At the r2SCAN with a full core hole level, an O atom (neighbours Zn at 1.89 Å (which has 4 O), Zn at 1.98 Å (4 O), In at 2.08 Å (6 O), In at 2.32 Å (6 O)) in amorphous In-Ga-Zn oxide (In:Ga:Zn = 5:1:3) (defect-free, quenched sample 3, 1 eV broadening, energy scale calibrated to ZnO's measured peak) (remark: such values missed their lab check; a learned potential made the glass) shows a rising-edge energy at 0.25 Mb in the O K-edge absorption spectrum of 531.72 eV, an O K-edge XAS centroid (528–548 eV) of 538.78 eV, an energy of the 1st of 3 peaks in the oxygen K-edge X-ray absorption spectrum of 533.8 eV, an O K-edge NEXAFS peak energy (2nd peak out of 3) of 536.0 eV and an oxygen K-edge NEXAFS peak position (3rd peak out of 3) of 539.8 eV.

At the r2SCAN with a full core hole level, an O atom (neighbours Ga at 2.03 Å (which has 5 O), In at 2.09 Å (5 O), In at 2.16 Å (4 O), Zn at 2.21 Å (4 O)) in low-density amorphous structure of InGaZnO4 at 4.75 grams per cubic centimetre (quenched sample no. 1, free of defects, convolved with a 1 eV broadening function, energies calibrated on the observed peak of ZnO) (remark: such values missed their lab check; a learned potential made the glass) shows a rising-edge energy at 0.25 Mb in the O K-edge absorption spectrum of 531.84 eV, an O K-edge XAS centroid (528–548 eV) of 538.34 eV, an energy of the 1st of 4 peaks in the oxygen K-edge X-ray absorption spectrum of 533.6 eV, an O K-edge NEXAFS peak energy (2nd peak out of 4) of 536.3 eV, an oxygen K-edge NEXAFS peak position (3rd peak out of 4) of 538.0 eV and an O K-edge XAS peak position (4th of 4 peaks) of 545.8 eV.

According to LAK with a full core hole on r2SCAN geometries, an O atom (neighbours In at 2.07 Å (which has 5 O), In at 2.10 Å (5 O), In at 2.24 Å (6 O), In at 2.33 Å (6 O)) in amorphous In-Ga-Zn oxide (In:Ga:Zn = 3:1:1) (defect-free, quenched sample 1, 1 eV broadening, energy scale calibrated to ZnO's measured peak) (remark: such values missed their lab check; a learned potential made the glass) has a rising-edge energy at 0.25 Mb in the O K-edge absorption spectrum of 531.57 eV, an O K-edge XAS centroid (528–548 eV) of 538.41 eV, an energy of the 1st of 2 peaks in the oxygen K-edge X-ray absorption spectrum of 533.4 eV and an O K-edge NEXAFS peak energy (2nd peak out of 2) of 537.9 eV.

At the r2SCAN with a full core hole level, an O atom (neighbours Ga at 1.80 Å (which has 4 O), Zn at 1.88 Å (4 O), In at 2.17 Å (6 O)) in In-Ga-Zn oxide (amorphous, 2:1:1 metal atomic ratio) (quenched sample no. 3, free of defects, convolved with a 1 eV broadening function, energies calibrated on the observed peak of ZnO) (remark: such values missed their lab check; a learned potential made the glass) shows a rising-edge energy at 0.25 Mb in the O K-edge absorption spectrum of 531.84 eV, an O K-edge XAS centroid (528–548 eV) of 538.82 eV, an energy of the 1st of 3 peaks in the oxygen K-edge X-ray absorption spectrum of 533.3 eV, an O K-edge NEXAFS peak energy (2nd peak out of 3) of 535.7 eV and an oxygen K-edge NEXAFS peak position (3rd peak out of 3) of 537.4 eV.